formula & space group & case & method & remark & theoretical band-gap energy [eV] & measured \\
\hline
K2NiF4-type Ba$_{2}$ZrO$_{4}$ & - & - & DFT-HSE06 & - & 4.60 & - \\
zinc-blende GeC & - & uniaxial ε_[111] = +3.6%, ε$_{⊥}$ = 0 & GFN1-xTB (tight binding) & - & 2.46 & - \\
CoNiGeSi & No. 4 & (010) plane strained biaxially by -1.5%, remaining dimensions unchanged & DFT-PBE & - & 0.00 & - \\
hexagonal ReB$_{2}$ & - & under 1.5 GPa pressure & DFT-PBEsol & - & 0.00 & - \\
Pb$_{2}$HfZrO$_{6}$ & No. 123 & - & DFT (LDA) & - & 2.31 & - \\
CaZn$_{3}$O$_{4}$ & No. 156 & - & HSE06@PBE & - & 2.27 & - \\
PbSrHf$_{2}$O$_{6}$ & No. 123 & - & AM05 & - & 3.39 & - \\
bridgmanite (MgSiO$_{3}$) & - & uniaxial ε_[100] = +1.5%, ε$_{⊥}$ = 0 & HSE06@PBE & - & 7.52 & unstrained MgSiO3 (enstatite, Pbca): band gap 8.8 eV (300 K, normal-incidence specular reflectance) \\
AlN & - & cell parameters taken from GaN & DFT-HSE06 & - & 4.97 & unstrained AlN (P63mc): band gap 6.02 eV (298 K, direct) \\
CdIn$_{2}$O$_{4}$ & No. 74 & (001)-plane biaxial strain: -0.75% & DFT-PBEsol & doubtful: the gap is so narrow that the bands may be crossed or inverted & 0.02 & - \\
H$_{4}$MgO$_{2}$BrCl & No. 8 & - & DFT-HSE06 & - & 5.70 & - \\
matlockite-type SrFCl & No. 129 & - & WC & - & 5.78 & - \\
ZrSi3C2Ge2 & Cmm2 & - & rev-vdW-DF2 & - & 0.00 & - \\
Mn$_{6}$O & No. 162 & uniaxial ε_[0001] = +1.5%, ε$_{⊥}$ = 0 & DFT-r2SCAN & - & 0.00 & - \\
Ta$_{3}$VO$_{10}$ & No. 6 & uniaxial ε_[100] = +2%, ε$_{⊥}$ = 0 & DFT-r2SCAN & - & 1.77 & - \\
ordered Sn$_{0.125}$Ge$_{0.625}$Si$_{0.25}$ & No. 156 & - & GFN1-xTB (tight binding) & - & 0.00 & - \\